crystal, system, functional, remark, result
α-cristobalite SiO2(101) with 4.9 single Si-OH groups per nm², "reaction O-SiMe3* + N2O → O-SiMe2(OMe)* + N2 (oxidant's insertion; following O-H* + SiMe3(NMe2) → O-SiMe3* + HNMe2; the grafted Si is bonded to one O of the surface), surface cell area 1.63 nm²", transition-state theory on RPBE//r2SCAN+rVV10, not checked against measurements, log10 of the gas-surface reaction rate in s⁻¹ per free site at a reactant gas pressure of 1 Torr and 100 °C -36.7; log10 of the gas-surface reaction rate in s⁻¹ per free site at a reactant gas pressure of 1 Torr and 200 °C -28.5; log10 of the gas-surface reaction rate in s⁻¹ per free site at a reactant gas pressure of 1 Torr and 300 °C -23.1; log10 of the gas-surface reaction rate in s⁻¹ per free site at a reactant gas pressure of 1 Torr and 400 °C -19.3
H-terminated Si(110) (one H per surface Si atom), "etch step (*Si)(*SiH)2SiH + HF(g) → (*Si)(*SiH)2SiF + H2(g) (HF replacing H), 1.25 nm² supercell", transition-state theory on HSE06-D3(BJ)//r2SCAN+rVV10, r2SCAN+rVV10 missed its lab check on barriers, "log₁₀[r(1 Torr, 25 °C)/s⁻¹] for reaction from the gas phase (r per free site) -19.3; log₁₀[r(1 Torr, 250 °C)/s⁻¹] for reaction from the gas phase (r per free site) -9.6; log₁₀[r(1 Torr, 600 °C)/s⁻¹] for reaction from the gas phase (r per free site) -4.3; log10 of the forward rate constant (s⁻¹) at 25 °C, starting from the adsorbed reactant -12.5"